{"formula": "Na3PO4", "sg": "I-42m, tetragonal", "xc": "DFT-HSE06", "calculated E_gap [eV]": 5.7}